Simulation summary

## 4H-SiC (P63mc), B_C-Be_Si pair, 4H polytype, charge 0, spin 1/2, on the hexagonal site of Si and the quasi-cubic site of C, about Cs symmetry, nucleus: Si with 3 C at 1.87 to 1.90 Å and 1 B at 1.96 Å, 1.96 Å from the atom with the most spin, mean of 2 alike
DD-PBE0 on HSE06 geometries results
remark: this charge is never the stable one; probably depends on the cell's size
Voronoi atomic spin population ρ: 0.027 electrons

## Zn4SeS3 (P-43m), Sn on Se's site, an ordered alloy
r2SCAN results
remark: the spin is unsure
Sn local moment for q = 0 (PAW sphere): 0.56 μB
Sn local moment for q = -1 (PAW sphere): 0.28 μB

## rutile GeO2 (P42/mnm), Si_Ge-V_Ge pair, charge -2, spin 1, about C1 symmetry, nucleus: O with 1 Si at 1.80 Å and 1 Ge at 1.93 Å, 4.16 Å from the atom with the most spin
HSE06 results
smallest-magnitude principal value of the ¹⁷O hyperfine tensor: 35.3 MHz
¹⁷O A-tensor eigenvalue of intermediate magnitude: 37.0 MHz
largest-magnitude principal value of the ¹⁷O hyperfine tensor: -160 MHz
core correction A_1c to the ¹⁷O Fermi-contact hyperfine coupling: 55.2 MHz

## amorphous indium gallium zinc oxide with an atomic ratio of In:Ga:Zn = 5:1:3, Zn atom (bonded to 4 O at 1.88 to 1.99 Å), melt-quench model no. 5, without defects
HSE06 on r2SCAN geometries results
remark: such values missed their lab check; a learned potential made the glass
⁶⁷Zn quadrupole coupling constant (C_Q): -19.5 MHz